First-principles data

monoclinic CmMoO4Cl (Pc)
functional: r²SCAN
calculated Eg (with SOC): 2.63 eV

rhombohedral Rb3K4NaCl8 (R-3m)
functional: HSE06
calculated Eg (with SOC): 6.29 eV